Calculated properties

Na2PtBr4 in I4/mmm was studied in r²SCAN+rVV10 shifted to the HSE06 gap, where its direct absorption edge (α = 1 μm⁻¹) equals 3.39 eV, its calculated onset energy in excess of the band gap Eg equals 0.69 eV, its direct absorption edge (α = 10 μm⁻¹) equals 4.66 eV, its optical absorption coefficient for vertical transitions at a wavelength of 589 nm equals 0.00 per μm and its ideal solar cell efficiency for a 0.5 μm thick absorber with direct absorption only equals 2.0 %.

Within r²SCAN shifted to the HSE06 gap + spin-orbit coupling, Mg₃Fr₂F₈ in C2/m is found to have a direct absorption edge (α = 1 μm⁻¹) of 7.28 eV, a calculated onset energy in excess of the band gap Eg of 0.13 eV, a direct absorption edge (α = 10 μm⁻¹) of 8.81 eV, an optical absorption coefficient for vertical transitions at a wavelength of 589 nm of 0.00 per μm and an ideal solar cell efficiency for a 0.5 μm thick absorber with direct absorption only of 0.0 %.

ordered Mg₀.₅Zn₀.₅Se in P3m1 was studied in r²SCAN+rVV10 shifted to the HSE06 gap, where its direct absorption edge (α = 1 μm⁻¹) equals 2.81 eV, its calculated onset energy in excess of the band gap Eg equals 0.03 eV, its direct absorption edge (α = 10 μm⁻¹) equals 3.92 eV, its optical absorption coefficient for vertical transitions at a wavelength of 589 nm equals 0.00 per μm and its ideal solar cell efficiency for a 0.5 μm thick absorber with direct absorption only equals 6.8 %.

Within r²SCAN+rVV10 shifted to the HSE06 gap, SrK₄P₂S₈ in Ibam is found to have a direct absorption edge (α = 1 μm⁻¹) of 4.16 eV, a calculated onset energy in excess of the band gap Eg of 0.13 eV, a direct absorption edge (α = 10 μm⁻¹) of 4.43 eV, an optical absorption coefficient for vertical transitions at a wavelength of 589 nm of 0.00 per μm and an ideal solar cell efficiency for a 0.5 μm thick absorber with direct absorption only of 0.0 %.